DFT results

| compound | symmetry | functional | cell volume per atom [Å3/atom] |
|---|---|---|---|
| ordered Ga<sub>0.25</sub>Al<sub>0.75</sub>N | #156 | r²SCAN+rVV10 | 10.6 |
| delafossite CoPdO2 | R-3m | r2SCAN | 10.2 |
| Na<sub>2</sub>ZnSiS<sub>4</sub> | #7 | r²SCAN+rVV10 | 21.3 |
| Pr<sub>3</sub>HfAs<sub>2</sub>F<sub>7</sub> | #160 | r2SCAN | 16.1 |
| Cs<sub>2</sub>CuVTe<sub>4</sub> | #29 | r2SCAN | 39.8 |
| In<sub>16</sub>O<sub>17</sub> | #8 | r²SCANh | 17.8 |
| LiLuTaN<sub>3</sub> | #5 | HSE06 | 11.5 |
| Ti2TaO2N3 | Cmcm | r2SCAN | 11.8 |